First-principles data

* BeWO4 (I4_1/amd), temperature: 300, grain: 20: r2SCAN meta-GGA lattice thermal conductivity along the most conductive direction at 300 K (BTE, r2SCAN) 23.97 W/m·K, Tr(κL)/3 of the isotopically pure material at 300 K (BTE, r2SCAN functional) 22.83 W/m·K, four-phonon scattering rate of heat-carrying phonons normalized to their total rate at 300 K (Boltzmann equation, r2SCAN functional) 2.5 %, κ-weighted median phonon MFP (r2SCAN, BTE, 300 K) 87.5 nm, phononic thermal conductivity κph parallel to the crystallographic a axis at 300 K from the BTE at the r2SCAN level 23.97 W/m·K, b-axis lattice thermal conductivity at 300 K from the Boltzmann transport equation with r2SCAN 23.97 W/m·K
* α-MgH2: r2SCAN meta-GGA calculated direct band gap 5.25 eV